Computed values

4H-SiC, Cu at the Si position (Cu(Si)), 4H polytype, charge -2, spin 1/2, on the hexagonal site of Si, about Cs symmetry, nucleus: Si with 4 C at 1.81 to 1.91 Å, 3.06 Å from the atom with the most spin, mean of 2 alike
functional: PBEsol on HSE06 geometries
remark: the isotropic part lacks core polarization
²⁹Si Fermi contact term: -10.8 MHz
²⁹Si anisotropic HFCC A_aniso (A∥ = A_iso + 2A_aniso): -0.82 MHz

NiGe2 [Cmce], r2SCAN structure, axes c < b < a
functional: r²SCAN + spin-orbit coupling + Boltzmann transport with a constant mean free path
remark: the same calculation in r2SCAN missed its lab check
apparent carrier concentration from the magnitude of the mean Hall coefficient at 295 K: 13.3 ×10²² cm⁻³
μ_Hall/ℓ (T = 295 K, MFP ℓ in nm): 0.374 cm² V⁻¹ s⁻¹

reaction 9 NiSi2(s) + Ni(CH2CHCH2)Cp(g) → 10 NiSi(s) + 8 SiC(s) + 5 H2(g)
functional: rev-vdW-DF2
remark: this method missed its lab check, putting depositions too far uphill
ZPE-uncorrected reaction energy (electronic energies only): -7.08 eV
Gibbs reaction energy at 200 °C, all gases at 1 bar each: -9.55 eV
Gibbs reaction energy at 300 °C, all gases at 1 bar each: -9.84 eV
Gibbs reaction energy at 400 °C, all gases at 1 bar each: -10.15 eV

amorphous 4:2:3 indium-gallium-zinc oxide, O atom (neighbours Zn at 2.01 Å (which has 5 O), In at 2.15 Å (5 O), In at 2.22 Å (6 O), In at 2.24 Å (5 O)), pristine, quenched model 5
functional: r2SCAN meta-GGA
remark: not checked against measurements; a learned potential made the glass
initial-state O 1s core-level binding energy shift relative to the O average in the defect-free film: 0.03 eV

freestanding HfO2 thin film with (111) surfaces and 5 cation layers derived from the cubic P-43m structure, at -1.5% biaxial strain, bare, held to its symmetry
functional: r²SCAN+rVV10
remark: not checked against measurements
bulk stress σxx at the same strain (x along the 7.05 Å in-plane cell edge, tension positive): -4.00 GPa
transverse in-plane stress in an equally strained bulk crystal (⊥ to the cell's 7.05 Å side, tension taken as positive): -4.01 GPa
magnitude of the in-plane shear stress along the 7.05 Å cell edge in the bulk crystal at the same strain: 0.02 GPa

electron-impact ion-pair formation from gas-phase MoCl4Br giving MoCl4⁺ and Br⁻
functional: B2GP-PLYP-D3(BJ)//ωB97X-D3(BJ)
remark: not checked against measurements
thermochemical threshold at 0 K: 6.88 eV

Si on P's site in free-standing monolayer phosphorene
functional: r²SCAN+rVV10
stable charge state at midgap Fermi level: 0.00 e

ionizing electron–molecule collision e + Sn(OAc) → OAc + Sn⁺ + 2e in the gas phase
functional: r²SCAN-D4//ωB97X-D3(BJ)
remark: not checked against measurements
thermochemical threshold at 0 K: 11.09 eV

gas-phase reaction e + SiHClBrI → SiClBrI + H⁺ + 2e
functional: PBE0-D3(BJ)//ωB97X-D3(BJ)
remark: not checked against measurements
thermochemical threshold at 0 K: 17.13 eV

neutral In atom interacting with a neutral Pb atom in vacuum, lowest electronic state found, head-on collision, vs. center-of-mass energy
functional: scalar-relativistic CCSD(T)
remark: not checked against measurements; lacks spin-orbit coupling, which matters here
closest-approach distance at 1 eV: 2.182 Å
closest-approach distance at 3 eV: 2.043 Å
closest-approach distance at 10 eV: 1.813 Å
closest-approach distance at 30 eV: 1.566 Å
closest-approach distance at 100 eV: 1.288 Å

the transition state of the gas-phase reaction Hf(CH3O)3Cp + Si(OH)(NH2)3 → Hf(OSi(NH2)3)(CH3O)2Cp + CH3OH, singlet path; second reactant: a molecular model of a silanol on nitride; surface modeled: silicon nitride
functional: ωB97X-D3(BJ)
r(Hf–O) for the bond being broken: 2.18 Å
bond order (Mayer) of the Hf–O bond undergoing cleavage: 0.58
r(H–O) for the bond being broken: 1.15 Å
bond order (Mayer) of the H–O bond undergoing cleavage: 0.51
length of the forming Hf–O bond: 2.20 Å
Mayer's bond order for the nascent hafnium-oxygen bond: 0.52

interstitial F at an asymmetric Σ75 (3 -4 0)/(2 -11 10) GB in fcc Cu, 52.2°, site ranked 9 of 62 by stability with a machine-learned interatomic potential (1 = most stable), 1.04 solute atoms/nm²
functional: LAK + Landauer transport
remark: the same calculation in r2SCAN missed its lab check on pure metals' clean boundaries
RA_doped − RA_clean: 0.093 fΩ m²
RA product: 0.295 fΩ m²
mean electron reflectance: 25.6 %
Landauer conductance per unit area: 0.8680 ×10¹⁵ S/m²

substitutional F at the O site in amorphous InGaZnO4, net charge +1, threefold-coordinated fluoride, F–Ga distance 2.00 Å, F–In distances 2.22 and 2.41 Å
functional: r2SCAN meta-GGA
remark: a learned potential made the glass
highest harmonic vibrational frequency of the defect atoms (host fixed): 407 cm^-1
Bader partial charge on that fluorine: -0.81 e

encounter complex of Ni(PF3)3 and NH3 en route to the oxidative-addition product NiH(NH2)(PF3)3 in the gas phase, spin multiplicity 1
functional: ωB97M-V//ωB97X-D3(BJ)
remark: not checked against measurements
enthalpy change from the free reactants at 298 K: -95.6 kJ/mol

reaction CH2NC* + O* → CHNC* + OH* on the Mo(111) surface
functional: r²SCAN+rVV10//rev-vdW-DF2
remark: not checked against measurements
ΔE_rxn (species adsorbed separately): 0.26 eV

reaction NH2* + O* → NH* + OH* on Si-terminated C54-TiSi2(111)
functional: RPBE//rev-vdW-DF2
remark: not checked against measurements
ΔE_rxn (species adsorbed separately): 0.65 eV

an isolated pair of neutral Mn and Hf atoms, lowest electronic state found, classical scattering by the repulsive part of the potential, by centre-of-mass energy
functional: scalar-relativistic r²SCAN
remark: not checked against measurements
elastic momentum-transfer cross section Qm at 100 eV: 3.78 Å²
elastic momentum-transfer cross section Qm at 300 eV: 2.52 Å²
elastic momentum-transfer cross section Qm at 1000 eV: 1.49 Å²
elastic momentum-transfer cross section Qm at 3000 eV: 0.822 Å²

aqueous oxidation of the Si-B bond of SiH2(OH)-BH3⁻ (a cluster model of boron-doped silicon) by HO2⁻, alternative path (not the lowest found) via multi-step oxidation, 3 extra explicit waters, 1 M etchant
functional: PBE0-D3(BJ)/SMD//B3LYP-D4
remark: this method missed its lab check; continuum solvation is poor at so high a charge
overall free-energy barrier ΔG‡ (25 °C, largest climb from the reactants or any earlier minimum): 83.9 kJ/mol

amorphous In-Ga oxide (In:Ga = 1:1), O atom (bonded to 2 In and 1 Ga; 3.77 Å from the defect) at an O vacancy (charge +2; the missing O was bonded to 2 In and 1 Ga; nearest metals In at 2.1 Å, In at 2.4 Å, Ga at 2.6 Å, Ga at 3.6 Å and In at 3.7 Å)
functional: LAK on r²SCAN geometries
remark: such values missed their lab check; a learned potential made the glass; includes a lasting rearrangement of the glass
¹⁷O quadrupolar coupling constant C_Q: 5.31 MHz

diamond cubic Si, Ga-C pair (Ga(Si)–C(i)), N↑ − N↓ equivalent to 0 μB at q = +1 and 1 μB at q = 0, higher-lying local minimum at q = 0
functional: DD-r²SCAN + one-dimensional multiphonon theory with HSE06 coupling
remark: it has rearranged away from the named sites; one vibration describes it poorly; from an extrapolated curve; near or past the s-wave limit, so it only shows fast capture; such values missed their lab check badly, and real capture can be far faster
electron-capture cross section of the +1 charge state at room temperature, direct multiphonon process: 4.3e-13 cm²

Sc_Al–Sc_Al pair at the 180° (21-30) domain wall in wurtzite AlN, IDB* with kinks 2.5 u.c. apart, migration step = shift of the existing kinks, q = 0, r1 = (0.333, 0.667, 0), r2 = (-0.667, -0.333, 0) (fractional, nonpolar parent cell), A_wall = 82 Å² per defect
functional: r²SCAN on r²SCAN+rVV10 geometries
remark: not checked against measurements
defect–wall interaction energy, with attraction counted as positive: 0.044 eV
absolute domain-to-domain energy difference of the defect: 0.000 eV

amorphous indium-gallium oxide (2:1 In:Ga), O atom (neighbours Ga at 1.90 Å (which has 5 O), In at 2.03 Å (4 O), In at 2.04 Å (5 O)), pristine, quenched model 1
functional: HSE06 ΔSCF on r²SCAN geometries
remark: not checked against measurements; a learned potential made the glass
core-electron binding energy shift ΔCEBE of O 1s from the O mean in the defect-free film: -0.05 eV

sapphire (Al2O3), Mg at an interstitial site (Mg(i)), defect charge +2, conc. 1E20 cm-3, w/o free-carrier scattering, directional avg.
functional: PBEsol (partly with r²SCAN force constants) + T-matrix and Boltzmann transport
remark: the same calculation in r2SCAN missed its lab check on dopants that give free carriers; the defect's scattering is probably a little low
relative decrease in lattice thermal conductivity κL at room temperature: 18 %
Δ(1/κ) at room temperature: 6.0 m K/kW

gas-phase reaction SiF2I2 → SiF2I + I
functional: ωB97M-V//PBE0-D3(BJ)
enthalpy of reaction at 298 K: 301.6 kJ/mol

C2H2 adsorbed on Ni/Si-terminated NiSi(010) (axes b < a < c)
functional: optB88-vdW//rev-vdW-DF2
remark: the same calculation in rev-vdW-DF2 missed its lab check
surface binding energy of the adsorbate, Eb (negative if bound): -2.69 eV
E_form using CH4 gas and H2 gas as references: 1.74 eV

AlCo [Pm-3m, No. 221], B bound to the Al vacancy
functional: r2SCAN meta-GGA
remark: not checked against measurements; run without spin, though r2SCAN would give the crystal moments
common logarithm of the vacancy content per matrix atom that puts half of the B in B–vacancy complexes at 100 °C: -62.0
common logarithm of the vacancy content per matrix atom that puts half of the B in B–vacancy complexes at 400 °C: -34.9
common logarithm of the vacancy content per matrix atom that puts half of the B in B–vacancy complexes at 800 °C: -22.5

gaseous Hf(iPr)Cl3, name: trichloro(isopropyl)hafnium
functional: ωB97M-V without VV10//ωB97X-D3(BJ)
dipole moment μ: 1.59 D

the gas-phase dissociation GeCl3(OEt)⁻ → GeCl3⁻ + OEt
functional: ωB97M-V//ωB97X-D3(BJ)
remark: not checked against measurements; a structure keeps a stray imaginary mode
E_diss at 0 K: 1.32 eV

reaction Rh(MeCp)(chd)* → Rh(cyclo[CH2CHCHCHCHCH])(MeCp)* + H* on Rh(211), chd: 1,3-cyclohexadiene
functional: harmonic transition-state theory on r²SCAN+rVV10//rev-vdW-DF2
remark: the same calculation in rev-vdW-DF2 missed its lab check on barriers; DFT didn't follow the whole path; the slab's lower magnetic state isn't used
log10 of the forward rate constant in s⁻¹ at 200 °C: 11.9
log10 of the forward rate constant in s⁻¹ at 300 °C: 12.1
log10 of the forward rate constant in s⁻¹ at 400 °C: 12.2
log10 of the reaction probability per incident gas molecule at 300 °C: 0.0

β-Ga2O3(010) slab with a fluorinated surface holding 11.6 F per nm², ligand transfer F* + TiCl4 → Cl* + TiFCl3, which hands Cl to a top Ga atom (originally bonded to 3 F and 2 O), 1.37 nm² surface cell
functional: transition-state theory on r²SCAN+rVV10
remark: this method missed its lab check on barriers; a higher saddle may lie on the way; a lower path may exist; the products lie above the transition state; the saddle may be that of another motion; the surface is metastable, as it has a lower form
log10 of the rate constant (s⁻¹) from the adsorbed state at 150 °C: 6.3
log10 of the rate constant (s⁻¹) from the adsorbed state at 250 °C: 7.5
log10 of the rate constant (s⁻¹) from the adsorbed state at 350 °C: 8.3

splitting of CH2NH2* into CH2* and NH2* on the tetragonal MoSi2(112) surface with silicon as the outermost layer
functional: rev-vdW-DF2
remark: not checked against measurements
ΔE_rxn (species adsorbed separately): -0.76 eV

α-quartz SiO2, Ag at the Si position (Ag(Si))
functional: r²SCAN with HSE06 band edges
most positive thermodynamically stable charge state: 2 e
lowest stable charge state: -3 e